- a 3-atom W cluster on TiN(111), with a full layer of NH in the places of the next N: r2SCAN+rVV10 (remark: an idealized termination; this method missed its lab check; reactions weren't searched for, so a lower one may exist) energy difference E(surface bonds broken) − E(lowest intact form) -1.83 eV
- Cu_n (n = 4) on O-precovered W(110) (½ ML O in threefold hollows, 2×1 periodicity): r2SCAN+rVV10 (remark: this method missed its lab check; reactions weren't searched for, so a lower one may exist) energy difference E(surface bonds broken) − E(lowest intact form) -0.03 eV
- a 6-atom Al cluster on Ti(0001): PBEsol (remark: the slab's magnetism may be an artefact; the same calculation in r2SCAN+rVV10 missed its lab check; reactions weren't searched for, so a lower one may exist) energy difference E(surface bonds broken) − E(lowest intact form) -0.44 eV
- 4-atom Ag cluster on Si(100)-(2×1):H with one H on each dimer atom: r2SCAN+rVV10 (remark: this method missed its lab check; reactions weren't searched for, so a lower one may exist) energy difference E(surface bonds broken) − E(lowest intact form) -0.49 eV
- Ti6 cluster on Al(111): r2SCAN+rVV10 (remark: this method missed its lab check; reactions weren't searched for, so a lower one may exist) energy difference E(surface bonds broken) − E(lowest intact form) -3.13 eV
- Al_5 adsorbed on the (2×2) O(hcp)/Ru(0001) surface at 0.25 ML O coverage: r2SCAN+rVV10 (remark: the slab's magnetism may be an artefact; this method missed its lab check; reactions weren't searched for, so a lower one may exist) energy difference E(surface bonds broken) − E(lowest intact form) -4.30 eV
- adsorbed Mo cluster of 3 atoms on alpha-cristobalite SiO2 (101) having 4.9 NH2 sites per nm²: r2SCAN+rVV10 (remark: the surface is metastable, as it has a lower form; this method missed its lab check; reactions weren't searched for, so a lower one may exist) energy difference E(surface bonds broken) − E(lowest intact form) -1.38 eV
- Ru_5/β-Si3N4(10-10), NH2 density 4.5 nm⁻², NH density 4.5 nm⁻²: r2SCAN+rVV10 (remark: this method missed its lab check; reactions weren't searched for, so a lower one may exist) energy difference E(surface bonds broken) − E(lowest intact form) -0.90 eV